α-cristobalite SiO2(101) with 4.9 single silanols per nm², band of the bend of OH bonded to Si (mixed with the Si-O stretch of OH bonded to Si; motion of the slab's own bonds; 2 modes per cell) at the reacting site before the step O-H* + SiMe2(NMe2)2 → O-SiMe2(NMe2)* + HNMe2, 1.6 nm² cell; rev-vdW-DF2 (remark: not checked against measurements); absolute IR intensity A per cell (E-field perpendicular to the surface): 27 km/mol
Be-doped polar orthorhombic ZrO₂ (Pca2₁) with Be on 3.12% of cation sites and charge-compensating vacancies on 1.56% of O sites, Zr₃₁BeO₆₃ SQS supercell, one configuration, matched to the polar phase's (111) plane at 0% biaxial strain, own lowest-energy orientation; DFT-LDA (remark: not checked against measurements); min(a_pc, b_pc, c_pc): 5.016 Å; intermediate axis length of the pseudocubic unit cell: 5.030 Å; length of the longest pseudocubic cell edge: 5.213 Å
hydrogen adatom on the (321) face of molybdenum with a pre-existing adlayer of 1.8 2,4-pentanedionate ligands per nm², 1.67 nm² cell, acac: acetylacetonate; rev-vdW-DF2 (remark: the layer has a lower arrangement that the search missed); shortest interfacial H–Mo bond, adsorbate H to surface Mo: 1.88 Å
WN (space group Pm-3m), B trapped at a vacancy of N, B next to 6 W, including the vacancy's formation, B taken from α-rhombohedral B, removed N referred to the pure element; r2SCAN meta-GGA (remark: not checked against measurements; a site further from the vacancy may bind it more); dissolution energy neglecting zero-point vibrations: 2.82 eV
InGaZnO₄, lattice O atom given an initial recoil energy, layered, Ga/Zn-ordered, axes b < a < c, PKA bonded to 1 Ga and 3 In, 182-atom supercell, 0 K, recoil ~3° off [100], 62° from the closest bond direction, impact parameter 0.9 Å to the In atom 3.9 Å ahead, single trajectory, recoil energy 14.3 eV; r2SCAN meta-GGA (remark: not checked against measurements; may depend on the k-points and the cell's size); stored energy E_stored of the displacement damage after structural relaxation: 6.22 eV
Ir(111) + 1/4 ML O (fcc hollows, 2×2), band of the C-H stretch of CH2 bonded to two C (the 3rd highest in wavenumber of 3 such; one mode per cell) at the reacting site after the step Ru(EtCp)2 → C14H17Ru* + H* (Ru(EtCp)2 dissociates at a C-H bond of an ethyl's CH3), in-plane cell area of 1.0 nm²; r²SCAN+rVV10 (remark: such values missed their lab check in r2SCAN+rVV10; the product may have lower forms); ω_harm: 2779 cm-1; ν_anh (Morse estimate): 2610 cm-1; ω_harm (D in place of H): 2037 cm-1
aqueous conversion of [Bi(C6H4O2)(OH)(H2O)2] (roughly square pyramidal, singlet, ligand bound by 2 phenolic O) to [Bi(C6H4O2)(OH)] (trigonal pyramidal, singlet, ligand bound by 2 phenolic O), balanced by liquid water; ligand, in any protonation state: catecholate; PBE0-D3(BJ)/SMD//B3LYP-D4 with no outer waters (remark: not checked against measurements); ΔG° at 25 °C: -6.3 kJ/mol
In-Ga-Zn oxide (amorphous, 2:1:3 metal atomic ratio), Zn atom (bonded to 4 O; 3.34 Å from the defect) at an O vacancy with one H 3.6 Å away (charge -1; as H on metal; the missing O was bonded to 1 In, 2 Ga and 1 Zn; the metals nearest to the vacant site are Ga at 1.3 Å, In at 1.7 Å, Zn at 2.7 Å, Ga at 3.1 Å and Zn at 3.3 Å); r2SCAN meta-GGA (remark: such values missed their lab check; a learned potential made the glass; metals trap two of the electrons, and in HSE06 such forms are almost never as stable as charge +1); nuclear quadrupole coupling constant C_Q of ⁶⁷Zn: 16.0 MHz; electric-field-gradient (EFG) asymmetry η: 0.68
gas-phase oxidative addition Rh(EtCp)(CO) + CH3CH2I → Rh(C2H5)(EtCp)I(CO); ωB97M-V//ωB97X-D3(BJ); Eckart tunneling correction factor for the highest transition state at 100 °C: 1; Eckart tunneling correction factor for the highest transition state at 200 °C: 1; Eckart tunneling correction factor for the highest transition state at 300 °C: 1; Eckart tunneling correction factor for the highest transition state at 400 °C: 1
Al-As bond breaking by HCl(aq) in AlAs modeled as an AlCl₂(H₂O)-AsH₂ cluster, extra explicit H2O: 3, etchant: 1 mol/L, preassociated, pathway: metal binds incoming ligand first; ωB97M-V/SMD//B3LYP-D4 (remark: this method missed its lab check; the metal has fewer neighbors than in many solids, so may react far more easily than its film; the metal may hold too few waters; ωB97M-V's barriers on metals are below measured ones); ΔG‡(25 °C, largest rise from reactants or any earlier minimum): 47.5 kJ/mol; base-10 logarithm of the per-bond Eyring rate in s⁻¹ at 25 °C and a pre-associated etchant concentration of 1 mol L⁻¹: 4.5
the reactant complex of the gas-phase abstraction RhH(CO)4 + O → Rh(CO)4 + OH, triplet; r²SCAN-D4//ωB97X-D3(BJ) (remark: not checked against measurements); relative enthalpy at 298 K (vs. separated reactants): -60.0 kJ/mol
hydroxylated wurtzite-phase ZnO(101̄0) carrying 3.0 terminal and 3.0 bridging OH with 3.0 co-adsorbed H₂O per nm², surface O atom (bonded to Zn, and to W of the adsorbate; 0.2 Å above the adsorbate-free surface's top heavy atom) beside the adsorbed product of the step O-H* + WF6 → O-WF5* + HF, coverage 0.75 × 10¹⁴ cm⁻²; r²SCAN on r²SCAN+rVV10 geometries (remark: the product may have lower forms; less sure, as electrons probably drifted into a level that the hole pulls down); final-state Bader charge of O, including the core-hole charge: -0.65 e
Mg-doped polar orthorhombic Hf₀.₂₅Zr₀.₇₅O₂ (Pca2₁) with Mg on 3.12% of cation sites and charge-compensating vacancies on 1.56% of O sites, zero stress, single Zr₂₄Hf₇MgO₆₃ SQS, single domain, axis 1 ∥ long axis, axis 3 ∥ P (fluorite reference); HSE06 hybrid DFT (remark: not checked against measurements); 33 component of the piezoelectric stress tensor e: -1.23 C/m²; 31 component of the piezoelectric stress tensor e: -1.83 C/m²; 32 component of the piezoelectric stress tensor e: -1.64 C/m²; 15 component of the piezoelectric stress tensor e: -0.31 C/m²; 24 component of the piezoelectric stress tensor e: 0.59 C/m²
interstitial oxygen near the interface between amorphous Al₂O₃ and the underlying amorphous In₃GaZn₂O₈, 7.3 Å into the amorphous In3GaZn2O8 from interface 2, bonded to 1 In + 1 O + 1 Zn at charge +2, bonded to 2 In + 2 Zn at charge -2, Fermi level at the VBM of amorphous In3GaZn2O8, against O2 molecules; r2SCAN meta-GGA (remark: one site in one model; not converged with the cell's size; not checked against measurements); E^f (q = +2): 0.21 eV
dissociation of adsorbed Al(C₂H₅)Cl into Al(C₂H₅)* and Cl* on Al-terminated ZrAl₃(110) (D0₂₃ structure); harmonic transition-state theory on RPBE//rev-vdW-DF2; log10(k_1/s⁻¹), forward step, T = 200 °C: 11.7; log10(k_1/s⁻¹), forward step, T = 300 °C: 11.8; log10(k_1/s⁻¹), forward step, T = 400 °C: 12.0; 300 °C reverse rate constant per site at unit coverages, log10(k/s⁻¹): 10.8
bond-breaking step O₃* → O₂* + O* on oxygen-precovered rhodium (211), 7.5 O nm⁻², in-plane cell area 1.07 nm²; harmonic transition-state theory on RPBE//rev-vdW-DF2 (remark: the layer rearranges into a higher form than its reference, and a lower one may exist; any barrier to entering the layer is left out; no saddle, as the path falls straight to the products); base-10 logarithm of the reaction probability per incident gas molecule at 300 °C, if not blocked by the layer: 0.0
zinc-blende BN, complex formed by a substitutional C impurity at the B site and H in an interstitial position (C_B–Hᵢ), charge +1, spin 1/2, about C3v symmetry, nucleus: N with 1 C at 1.44 Å and 3 B at 1.57 to 1.62 Å, 1.44 Å from the atom with the most spin, mean of 3 alike; DD-PBE0 on HSE06 geometries; ¹⁴N isotropic hyperfine coupling constant: -3.17 MHz; ¹⁴N anisotropic hyperfine constant b (A∥ = a + 2b): 2.39 MHz; ¹⁴N NQCC: 2.73 MHz; N↑ − N↓ in the atom's Voronoi cell: 0.023 electrons
Co(tmeda)Cl2 adsorbed on Si-terminated CoSi2(111) precovered with 2.7 N(CH3)2 per nm², 1.49 nm² cell, tmeda: tetramethylethylenediamine; rev-vdW-DF2 (remark: a bond is so stretched that an adsorbate may be little more than its pieces; includes a transfer of charge that depends on the cell, and is probably overstated); q_Bader(ads): -0.78 e; adsorption-induced work function change: -0.53 eV; highest harmonic wavenumber of the adsorbate: 3089 cm-1
CH₂C adsorbate on Al/Cu-terminated η2-CuAl(001) slab (axes b < c < a); rev-vdW-DF2 (remark: this method missed its lab check); formation energy ΔE_f with respect to gaseous CH₄ and H₂: 2.84 eV
amorphous In-Ga-Zn oxide (In:Ga:Zn = 1:4:1), Ga atom (bonded to 4 O; to 5 O without the defect; 2.39 Å from the defect) at an O vacancy holding one H (charge +1; as H on metal; the missing O was bonded to 3 Ga and 1 Zn; nearest metals Ga at 1.8 Å, Ga at 2.0 Å, Ga at 2.4 Å, Zn at 2.6 Å and Ga at 3.6 Å); HSE06 on r²SCAN geometries (remark: such values missed their lab check; a learned potential made the glass); ⁷¹Ga C_Q: 12.5 MHz
coherently strained Si₀.₅Ge₀.₅ on (001) silicon, Si atom (bonded to 1 Si at 2.37 Å and 2 Ge at 2.40 to 2.57 Å; 1.9 Å from the defect's centre; 3.5 Å into the Si0.5Ge0.5 from the interface) at a Ge vacancy (charge -1; spin moment 1 μB; 2.1 Å into the Si0.5Ge0.5 from the interface) in a stack; HSE06 ΔSCF (remark: atoms' shifts narrowly missed their lab check; one small model of the interface; the mean of any spin-split line; the frozen core made Si's shifts 12% too large in test molecules); ΔE_B(Si 2p) with respect to the mean E_B inside the Si₀.₅Ge₀.₅ without the defect: -0.02 eV
Ga₂O₃ (amorphous), Ga atom (bonded to 4 O; to 5 O without the defect; 3.67 Å from the defect) at an O vacancy (charge 0; the missing O was bonded to 4 Ga; nearest metals Ga at 2.0 Å, Ga at 2.1 Å, Ga at 2.3 Å, Ga at 2.3 Å and Ga at 3.1 Å); r2SCAN meta-GGA (remark: such values missed their lab check; a learned potential made the glass); ⁷¹Ga C_Q: 16.6 MHz; electric-field-gradient (EFG) asymmetry η: 0.07
aluminum (110) (clean starting surface, added fluorine coverage 6.7 nm⁻²), recoil ejection of F from the surface, outward normal impulse on an outermost fluorine atom bound to 1 surface aluminum atom, 0.90 nm² simulation cell at 0 K; r²SCAN molecular dynamics (remark: this method missed its lab check on differences between elements' cohesive energies); recoil energy at the ejection threshold: 8.10 eV; ratio of the threshold recoil energy T_th to the fixed-atom removal energy E_rem: 1.12
amorphous Ga-Zn mixed oxide with a molar Ga-to-Zn ratio of 1:2, Zn atom (bonded to 4 O; to 5 O without the defect; 2.27 Å from the defect) at an O vacancy holding one H (charge +1; as H on metal; the missing O was bonded to 1 Ga and 3 Zn; nearest metals Zn at 1.7 Å, Zn at 2.3 Å, Zn at 2.5 Å, Zn at 2.6 Å and Ga at 3.3 Å); HSE06 on r²SCAN geometries (remark: such values missed their lab check; a learned potential made the glass; includes a lasting rearrangement of the glass); nuclear quadrupole coupling constant C_Q of ⁶⁷Zn: 17.0 MHz